DFT results

Dissolved Sb in RhAl (Pm-3m) (rich limits set by the pure elements or spontaneous vacancies, ignoring other compounds) was studied in r2SCAN (remark: this method missed its lab check; this route is in doubt), where its equilibrium activation energy for diffusion by the Al vacancy mechanism, relative to its most stable site (Rh-rich limit) equals 1.62 eV and its equilibrium activation energy for diffusion by the Al vacancy mechanism, relative to its most stable site (Al-rich limit) equals 3.41 eV.
Re replacing Mg in MgZnSe₂ (P4̄m2, no. 115) (alloy with ordered site occupancies) was studied in HSE06, where its PL FWHM (300 K, electron capture, initial charge +2) equals 0.28 eV.
Within HSE06, Ge on Al's site in luzonite Ga3AlAs4 (P-43m) (an ordered alloy) (remark: this method missed its lab check) is found to have a most positive stable charge state of 1 e and a lowest stable charge state of 0.00 e.
A Mn interstitial defect in InAl₃P₄ (P4̄3m, no. 215) (alloy with ordered site occupancies) was studied in r2SCAN with HSE06 band edges (remark: a lower state may be missing; such peaks were too low in GaN), where its vertical emission energy for radiative hole capture by the +1 state equals 1.29 eV.
The Mg-N pair (Mg_Hf–N_O) in HfZrO₄ (Pc, no. 7) (polar orthorhombic phase, Hf and Zr in alternate (001) planes, charge +2, at a 3-fold site of O, C1 symmetry, local vibrational mode: the highest of 2) was studied in r2SCAN, where its fractional contribution of the defect's nitrogen atom to the kinetic energy of the mode equals 0.60, its fraction of the mode's kinetic energy on one O atom 1.35 Å from the defect N atom equals 0.26 and its fraction of the mode's kinetic energy on one O atom 1.37 Å from the defect N atom equals 0.14.
the aqueous [Co(C₆H₆O₇)(H₂O)₃]⁺ ion (octahedral, singlet, ligand bound by 1 alcohol OH and 2 carboxyl O, protonated at carboxyl O and coordinated alcohol O; ligand, in any protonation state: citrate) was studied in ωB97M-V/SMD//B3LYP-D4 with 12 explicit outer waters (remark: a species may have a lower form), where its total IAO charge on the outer water molecules equals 0.66 e.
One impact of a neutral 50 eV Ar atom on rearranged amorphous Al₂O₃ with F (normal incidence, aimed 0.1 Å from the highest Al atom, on a line passing 0.84 Å from an F 1.3 Å above the top and 0.10 Å from an Al at the top, slab at 0 K) was studied in RPBE on r2SCAN geometries (remark: not checked against measurements; one trajectory, not a mean; a learned potential made the glass), where its post-impact energy of the relaxed slab and all species leaving it, kinetic energy excluded, with respect to the original slab and the isolated projectile equals 1.39 eV.
Within PBEsol, C at the Σ3 (112)[1-10] symmetric tilt grain boundary in bcc Ta (one solute atom per 0.80 nm²) (remark: only its sign in r2SCAN was checked against measurements) is found to have a Rice-Wang strengthening energy per solute atom (positive = strengthening, negative = embrittling), solute left at its as-cleaved site of 0.49 eV.
Within r2SCAN with a full core hole, an O atom (neighbours Ga at 1.86 Å (which has 4 O), In at 2.07 Å (6 O), In at 2.09 Å (5 O)) in non-crystalline In–Ga–Zn oxide with [In]:[Ga]:[Zn] = 1:1:2 (pristine, quenched model 8, 1 eV broadening, energies calibrated against the measured ZnO peak) (remark: such values missed their lab check; a learned potential made the glass) is found to have an O K-edge absorption onset at a cross section of 0.25 Mb of 531.87 eV, a normalized first moment of the O K-edge XAS spectrum over 528–548 eV of 538.60 eV, an energy of the 1st of 3 peaks in the oxygen K-edge X-ray absorption spectrum of 534.0 eV, a hν at the 2nd of 3 O K-edge absorption maxima of 538.8 eV and an energy of the 3rd of 3 absorption maxima at the oxygen K edge of 541.7 eV.
The band of the symmetric C-H stretch of CH3 bonded to C (the lower in wavenumber of 2 such; one mode per cell) at the reacting site before the step ZnEt* → Zn* + Et* (earlier: ZnEt2 dissociates at its bond to Et) on clean Ir(111) (lateral cell size 1.0 nm²) was studied in r2SCAN+rVV10 (remark: noisy force constants), where its Cartesian interatomic force constant along the bond equals 28.1 eV/Å².
OH⁻ attack on a GeH₂(SiH₃)-SiH₃ cluster representing SiGe with Ge–Si bond rupture in aqueous medium (2 additional explicit water molecules, 1 M etchant, direct pathway without adduct formation) was studied in ωB97M-V/C-PCM//B3LYP-D4 (remark: this method missed its lab check; the change with temperature is unreliable; ωB97M-V's barriers for Ge and SiGe are far above those from measured etch rates), where its base-10 logarithm of the per-bond Eyring rate in s⁻¹ at 80 °C and an etchant concentration of 1 mol L⁻¹ equals -2.8.
polar orthorhombic (Pca21) HfO₂ with La on 6.25% of the cation sites and compensating vacancies on 1.56% of the O sites (ε = 0% (biaxial), (111) film, Hf₃₀La₂O₆₃ SQS supercell, uniform P reversal along the tetragonal-mediated path) was studied in r2SCAN (remark: the same calculation in r2SCAN+rVV10 missed its lab check; the tetragonal structure is distorted; real films switch at far lower fields), where its forward intrinsic coercive field (maximum-slope estimate from the switching path) equals 19.2 MV/cm and its E_c,int from the path's maximum slope, backward direction equals 8.9 MV/cm.
A C atom (in C5H7O2; bonded to O and 3 C; one of 2 alike) of reacted acetylacetone (enol) (split into C5H7O2 (on C and Si) and H (on C)) on clean 4H-SiC (112̄0) (adsorbate coverage of 0.93 per nm²) was studied in r2SCAN+rVV10 (remark: other products may be lower), where its carbon–oxygen bond length equals 1.42 Å, its d_min(C–C) equals 1.50 Å, its longest C-C bond distance equals 1.53 Å and its height above the topmost non-hydrogen atom of the adsorbate-free surface equals 2.2 Å.
Within r2SCAN, a free-standing 2.87 nm thick (100) film of ScAl (Pm-3m) (17 atomic layers, both faces Al-terminated, 300 K, current along [010], by projection on atomic spheres) is found to have a fraction of the ballistic conductance carried by layer 7 from the top (Al) of 0.9 %, a fraction of the ballistic conductance carried by layer 8 from the top (Sc) of 10.4 % and a fraction of the ballistic conductance carried by layer 9 from the top (Al) of 0.9 %.
Within r2SCAN+rVV10, the etch step (*O)2SiCl2 + Cl2(g) → (*O)SiCl3 + *OCl (Cl2 breaking the Si-O back bond; once the site has reacted with 1 HCl) on hydroxylated α-cristobalite SiO₂(101) (4.9 OH/nm², single silanols) (periodic slab with a lateral area of 1.63 nm²) is found to have a zero-point vibrational energy (ZPVE) correction to the barrier height from the adsorbed state of -0.01 eV, a vibrational zero-point correction to the saddle-point energy relative to the infinitely separated reactants of 0.01 eV, a ZPE correction to the reactant adsorption energy of 0.02 eV and a zero-point term in the energy of reaction, referenced to the separated reactants of 0.02 eV.
Within r2SCAN, an O atom (bonded to 2 In and 1 Zn; 1.97 Å from the defect) at interstitial H (charge +1; as a hydroxyl; nearest metals Zn at 2.5 Å, In at 2.6 Å, In at 2.6 Å, In at 3.3 Å and Zn at 3.4 Å) in amorphous In-Ga-Zn oxide (In:Ga:Zn = 4:1:1) (remark: such values missed their lab check; a learned potential made the glass) is found to have a ¹⁷O quadrupole coupling constant (C_Q) of 5.31 MHz and an asymmetry parameter η of the electric field gradient tensor of 0.64.
An In atom (bonded to 5 O; 3.64 Å from the defect) at interstitial H (charge +1; as a hydroxyl; nearest metals Zn at 2.3 Å, Zn at 2.4 Å, Zn at 2.5 Å, Ga at 2.6 Å and In at 2.9 Å) in amorphous InGaZnO₄ cooled from the melt at 3 K/ps was studied in r2SCAN (remark: such values missed their lab check, which had only other elements; a learned potential made the glass; includes a lasting rearrangement of the glass), where its ¹¹⁵In nuclear quadrupole coupling constant (C_Q) equals -251 MHz and its asymmetry parameter η of the electric field gradient tensor equals 0.34.
Vacancy-assisted Sn migration in ZrC (Fm3̄m, no. 225) (Zr-site substitutional–vacancy pair, vacancy also on the Zr site) was studied in optB86b-vdW on r2SCAN geometries (remark: the same calculation in r2SCAN missed its lab check; a lower path may be missing), where its activation energy of diffusion at a fixed vacancy concentration equals 3.06 eV.
Within PBEsol, Zr at the fcc Cu Σ19(331)[11̄0] symmetric tilt grain boundary (solute concentration at the boundary of 1 atom/1.11 nm²) (remark: the same calculation in r2SCAN missed its lab check) is found to have a minimum segregation energy over all sites, relative to a substitutional site in bulk Cu (negative if bound) of -0.75 eV.
Within optB86b-vdW, a parallel MgBr₂-on-SnSe₂ bilayer undergoing a sliding-induced stacking transition from AbC AbC to AbC BcA (anion positions in capital letters, lowest plane first, strained to remove the lattice mismatch) (remark: not checked against measurements) is found to have a lattice parameter of 3.829 Å, a change in the potential step ΔV = V(vacuum above) − V(vacuum below) of -29.6 mV and a switchable P_2D (half the absolute change in vertical dipole per area) of 0.131 pC/m.
A Zn atom (bonded to 5 O; 3.56 Å from the defect) at interstitial H (charge -1; as H on metal; nearest metals Zn at 1.7 Å, Zn at 1.7 Å, Zn at 2.2 Å, Zn at 2.8 Å and Zn at 3.4 Å) in amorphous Ga-Zn oxide (Ga:Zn = 1:5) was studied in r2SCAN (remark: such values missed their lab check; a learned potential made the glass; usually not the lowest form at this charge), where its ⁶⁷Zn NMR quadrupolar coupling parameter C_Q equals -26.2 MHz and its asymmetry parameter η of the electric field gradient tensor equals 0.84.
Within r2SCAN, a S interstitial defect in TiSi₂ (Fddd, no. 70) (alternative low-energy site, S kicks out a host Si atom and occupies its site, coordinated by 5 Ti and 6 Si, 0.04 Å from the nearest ideal Si position, with host Si displaced off-lattice) is found to have a ħω_min of the three S normal modes (frozen host) of 28 meV, a S vibrational energy ħω (middle of three modes, frozen host lattice) of 29 meV and a ħω_max of the three S modes (fixed host) of 36 meV.
Sb impurity in Ta₂C (P3̄m1, no. 164) (rich limits from the elemental reference phases or the onset of spontaneous vacancy formation, neglecting secondary compound phases) was studied in PBEsol on r2SCAN geometries (remark: not checked against measurements), where its equilibrium activation energy for diffusion by the interstitial mechanism, relative to its most stable site (Ta-rich limit) equals 7.52 eV and its equilibrium activation energy for diffusion by the interstitial mechanism, relative to its most stable site (C-rich limit) equals 8.52 eV.
The removal of one surface atom as SiH(g) on Si₀.₅Ge₀.₅(100) with the buckled-dimer p(2×2) reconstruction, originally bare, with an adsorbed H density of 4.9 atoms nm⁻² (lateral cell area of 1.23 nm²) was studied in RPBE//r2SCAN+rVV10 (remark: not checked against measurements; an upper bound; one random arrangement of the alloy), where its lowest removal energy found among the sites, with any ligands supplied by the surface equals 5.21 eV.